First-principles data

amorphous HfO2 with 6.7 F per nm², methoxo(methyl)bis(methylcyclopentadienyl)hafnium adsorbed, 1.19 nm² cell, gas at 10 Pa | transition-state theory on optB88-vdW//r2SCAN+rVV10 (remark: not checked against measurements; one patch of a glass that a learned potential made; the slab has a lower form) | log10 θ_mol,eq (fractional, non-reactive) at 250 °C: 0.0
clean W(110), reaction Hf(NMe2)4 → C8H23HfN4* + H* (by C-H scission; Hf(NMe2)4 = tetrakis(dimethylamido)hafnium) at a full inhibitor layer of butanethiol (bound by BuSH → C4H9S* + ½ H2; 6.1 per nm²), less one molecule per cell,, at a gas pressure of 10 Pa, in a 1.48 nm² simulation cell | transition-state theory on rev-vdW-DF2//r2SCAN+rVV10 (remark: not checked against measurements; a higher saddle may lie on the way; a product has no bond to the surface, and might desorb; an unconfirmed saddle; the reference layer relaxed to a lower form; with estimated vibrations) | log10 of the net rate per site in s⁻¹ at 150 °C, for this reaction in the absence of competing ones: -35.4 | log10 of the net rate per site in s⁻¹ at 250 °C, for this reaction in the absence of competing ones: -30.0 | log10 of the net rate per site in s⁻¹ at 350 °C, for this reaction in the absence of competing ones: -26.2
bare TiN(100), reaction [C5H4N]* + Mo(cht)(CO)3 → [C5H4N]Mo(cht)(CO)2* + CO (Mo(cht)(CO)3 = tricarbonyl(cycloheptatriene)molybdenum) at a full inhibitor layer of pyridine (bound by pyridine → C5H4N* + ½ H2; 4.5 per nm²), less one molecule per cell,, 1.78 nm² cell, gas at 10 Pa | transition-state theory on optB88-vdW//r2SCAN+rVV10 (remark: not checked against measurements; a spectator ligand has slipped on or left its metal; its electronic state is in doubt; with estimated vibrations) | common logarithm of the forward reaction rate coefficient (per second, from the adsorbed state) at 250 °C: -15.4
bare Ru(0001), reaction [C5H14NSi]* + Hf(OiPr)4 → OiPr* + [C5H14NSi]Hf(OiPr)3* (Hf(OiPr)4 = tetraisopropoxohafnium) at a full inhibitor layer of (dimethylamino)trimethylsilane (bound by SiMe3(NMe2) → SiC5H14N* + ½ H2; 1.9 per nm²), 1.57 nm² cell, gas at 10 Pa | transition-state theory on r2SCAN+rVV10 (remark: not checked against measurements; an unconfirmed saddle; with estimated vibrations) | common logarithm of the forward reaction rate coefficient (per second, from the adsorbed state) at 250 °C: -7.4